Task: estimate the one-shot HSE06 on r²SCAN+rVV10 orbitals and geometries result for a T-phase (P42/nmc) HfO₂ (101) film with 6 layers of metal ions and vacuum on both sides (indexed on a 3.6 × 3.6 × 5.2 Å cell, with 2 H2O taken up on each face, doped with 2 Y for Hf and 1 O vacancy per 45 Å² cell, dopants in the second cation layer at the face with the lower vacuum level before doping) (remark: not checked against measurements).
Answer: solution energy (taking up bixbyite Y2O3 and giving off monoclinic HfO2) -0.366 eV per Y